Simulation summary

* Rh₅PtAu₂Zn₄ [I4/mmm]: PET-OMAD-S (machine-learned potential) heat of formation -0.20 eV atom⁻¹
* K5ClI4 [Immm]: PET-MAD-S 1.6 (machine-learned potential) heat of formation -1.91 eV atom⁻¹
* RuWO₅ [Amm2]: HSE06 (remark: doubtful: it includes the strain energy of another functional's geometry) heat of formation -1.48 eV atom⁻¹
* BaAgI2Br [C2]: PBEsol+D3(BJ) heat of formation -1.61 eV atom⁻¹
* magnesium molybdate (MgMoO₄) [P2₁/c]: HSE06 heat of formation -2.31 eV atom⁻¹ [experiment: MgMoO4 (C2/m): formation enthalpy = -329.9 kcal/mol (298 K)]
* Hf₄InGaO₂ [P6̄m2]: r²SCAN heat of formation -1.36 eV atom⁻¹
* TiAuAl [P6₃/mmc]: PBEsol heat of formation -0.55 eV atom⁻¹
* CaLaPt₂As₂ [P3̄m1]: PBEsol heat of formation -1.16 eV atom⁻¹
* MgTiSe₃ [R3̄]: MS-PBEl heat of formation -1.11 eV atom⁻¹
* magnesium hexafluorostannate (MgSnF₆) [R3̄]: PET-MAD-S 1.6 (machine-learned potential) heat of formation -3.19 eV atom⁻¹
* TaRh₂Cu [P4/mmm]: PET-OMat-S (machine-learned potential) heat of formation -0.44 eV atom⁻¹
* As3AlN3Sb [Cm]: SCAN (remark: doubtful: it includes the strain energy of another functional's geometry) heat of formation 0.20 eV atom⁻¹
* Rb₂Cd₂F₄BrCl [I4mm]: SevenNet-0 (machine-learned potential) heat of formation -2.09 eV atom⁻¹
* YLa₂Ga₃ [P4/mmm]: LDA heat of formation -0.60 eV atom⁻¹
* barium pyrovanadate (Ba₂V₂O₇) [C2/m]: r²SCAN heat of formation -2.99 eV atom⁻¹
* ordered Mg₀.₈Zn₀.₂S [R3m]: LDA (remark: doubtful: it includes the strain energy of another functional's geometry) heat of formation -1.37 eV atom⁻¹